Calculations on the (10-11) surface of Pt2Sn5 in R-3m (3.9 Å film) with DFT-r2SCAN yield a surface energy of 0.6 J/m2.

Calculations on a neutral Ir vacancy in Ta2IrGa3 in P63/mmc (36-atom cell) with HISS (remark: doubtful: the average over energy may be far from the value at the Fermi level itself, and can even change the other way) yield a density of states within about 0.4 eV of the Fermi level of 0.386 states/eV per atom.

With DFT-PBEsol, we obtain for tetragonal intermetallic La4YCu5 in P4/mmm, No. 123 a lowest optical phonon at the zone centre (negative if imaginary) of 31.08 cm⁻¹.

With BEEF-vdW, we obtain for triclinic rhodium manganese selenide (RhMnSe4) in P-1, No. 2 a net moment of 0.4 μB/atom.

With DFT (LDA), we obtain for the (100) face of tetragonal MgSeO4 (magnesium selenate) in I-4, No. 82 (5.4 Å thick layer) a calculated band gap of 3.9 eV.

Calculations on a bismuth-on-selenium substitution (next to 6 Sn) in trigonal Sn2GeSeTe2 in P3m1, No. 156 (1 out of 6) with DFT (LDA) (remark: doubtful: it includes the strain energy of another functional's geometry) yield a substitution energy of 1.2 eV.

With AM05, we obtain for a neutral C vacancy (next to 6 Nb) in VNbCSn in P-3m1 (32-atom cell, from the pure elements) (remark: doubtful: it includes the strain energy of another functional's geometry) a defect formation energy of 2.0 eV.

With rVV10, we obtain for a sheet of MoReS3Te in Pmn21 (2 layers) a cleavage energy of 0.5 J/m2.